First-principles data

Mg₃Zn₃Al₄N₈ (space group #5) was studied in PET-OMAD-S+D3(BJ) (machine-learned potential) (remark: doubtful: the cell and its end members may not have kept one structure), where its mixing enthalpy with respect to C2/c Mg₃Al₂N₄ and C2/c Zn₃Al₂N₄ equals 5.082 meV per atom.
Within GGA-PBEsol, MgZn5Al4N8 (space group C2) (remark: doubtful: the cell and its end members may not have kept one structure) is found to have a mixing enthalpy with respect to C2/c Mg₃Al₂N₄ and C2/c Zn₃Al₂N₄ of 16.43 meV per atom.